Calculated properties

buckhornite (Pb2BiAuTe2S3), r2SCAN-relaxed structure, a < c < b by r2SCAN + Boltzmann transport with a constant relaxation time (remark: this method missed its lab check on Hall coefficients for a constant mean free path; without dispersion, so weakly bound layers or chains may lie too far apart; so anisotropic that a polycrystal's value can lie far from the mean; numerically unsure, as it hardly conducts in one direction) => 295 K ordinary Hall coeff. (low field, B along a, − for electrons, + for holes) 1.75 ×10⁻¹⁰ m³/C, ordinary R_H at 295 K (H ∥ b, low-field limit, negative if electron-like) 3.73 ×10⁻¹⁰ m³/C, ordinary Hall coefficient R_0 in the low-field limit (T = 295 K, H ∥ c, negative for electrons) -34.7 ×10⁻¹⁰ m³/C, orientationally averaged weak-field ordinary Hall coefficient at 295 K -9.72 ×10⁻¹⁰ m³/C
amorphous In-Ga-Zn oxide (In:Ga:Zn = 1:3:6), In atom (neighbours O at 2.15, 2.18, 2.18, 2.18, 2.27 and 2.42 Å; nearest metal Zn at 3.14 Å; 2.69 Å from the defect) at interstitial H (charge +1; as a hydroxyl; nearest metals Zn at 2.5 Å, Zn at 2.7 Å, In at 2.7 Å, Zn at 2.7 Å and Ga at 2.8 Å) by HSE06 ΔSCF on r2SCAN geometries (remark: not checked against measurements; a learned potential made the glass; includes a lasting rearrangement of the glass; without the cell's charged background, about 0.2 eV higher per unit of positive charge) => In 3d core-level shift (CLS) from the mean In binding energy in the pristine film 0.72 eV
Cl atom loss from gas-phase MoCl(OH)⁻ to give Mo(OH)⁻ by ωB97M-V//ωB97X-D3(BJ) (remark: not checked against measurements) => energy of dissociation at 0 K 4.96 eV
α-AlF3, (11-20) surface, reaction Al* + pyridine(g) → Al(py)* (py = pyridine) at a top Al atom (originally bonded to 5 F), 1.39 nm² supercell by RPBE//r2SCAN+rVV10 (remark: not checked against measurements) => ligand uptake energy (negative = exothermic) -1.02 eV